DFT results

rutile-type TiO₂ with 1 Ta on the Ti sublattice and 1 N on the O sublattice per 16-formula-unit cell, lowest-energy arrangement identified, zero stress, space group Cm (No. 8)
functional: r2SCAN+rVV10
remark: not checked against measurements
fractional contribution of oxygen to the valence band edge: 0.72
fractional contribution of nitrogen to the valence band edge: 0.18
fractional contribution of titanium to the valence band edge: 0.09
Ti character of the CBM: 0.95
O character of the CBM: 0.05